Computed values

| crystal | system | method | remark | Rice-Wang change in the work of separation per solute atom (negative if embrittling) (solute at its most stable site on either fracture surface) [eV] | change in the work of separation per area (solute at its most stable site on either fracture surface) [J/m²] |
|---|---|---|---|---|---|
| arsenic at the [1-10] tilt Σ3 (111) symmetric coincidence-site-lattice grain boundary in BCC Mo | 0.69 nm² per solute atom | r²SCAN | only its sign was checked against measurements | -1.58 | -0.37 |